Computed values

DFT (PBE) predicts that SnGeSiO6 (space group P2) has an average electron effective mass of 0.49 m₀.
DFT (r2SCAN) gives trigonal titanium(IV) oxide (TiO2) (space group P3_221, #154) an average electron effective mass of 1.21 m₀. When TiO2 (anatase, I41/amd) is measured, the electron mass is 1 m_e (smallest effective mass, slightly oxygen-deficient).
DFT-LDA predicts that CeOS (space group F-43m) (remark: doubtful) has an average electron effective mass of 3.13 m₀.
DFT (PBE) gives monoclinic YLuSi2O7 (space group C2, #5) an average electron effective mass of 0.49 m₀.